We ran r²SCAN+U on trigonal V2CoBaO8 [P-3] and found that its nearest neighbours (V–O) is 1.66 Å, its nearest neighbours (Co–O) is 1.85 Å and its nearest neighbours (Ba–O) is 2.92 Å.
When hexagonal Co6LaAs4 [P-6m2] is calculated with DFT (r2SCAN), the nearest neighbours (Co–As) is 2.36 Å and the nearest neighbours (La–As) is 2.96 Å.
When orthorhombic WOF3 [P212121] is calculated with r²SCAN+U, the nearest neighbours (W–O) is 1.81 Å and the nearest neighbours (W–F) is 1.86 Å.
When CuAl2-type RhZr2 is calculated with DFT (r2SCAN), the nearest neighbours (Zr–Rh) is 2.80 Å.
When trigonal SnMgNaCl6 [P-31c] is calculated with r²SCAN+rVV10, the nearest neighbours (Mg–Cl) is 2.50 Å, the nearest neighbours (Sn–Cl) is 2.62 Å and the nearest neighbours (Na–Cl) is 2.80 Å.
We ran DFT (r2SCAN) on Ni4Rh2Pt3 [C2/m] and found that its nearest neighbours (Ni–Pt) is 2.57 Å and its nearest neighbours (Ni–Rh) is 2.62 Å.
When K4Np3ZrS8 [R-3m] is calculated with r²SCAN+rVV10, the nearest neighbours (Zr–S) is 2.66 Å, the nearest neighbours (Np–S) is 2.79 Å and the nearest neighbours (K–S) is 3.13 Å.
When tetragonal Ca2BN2 [I4/mmm] is calculated with DFT (r2SCAN), the nearest neighbours (B–N) is 1.35 Å and the nearest neighbours (Ca–N) is 2.45 Å.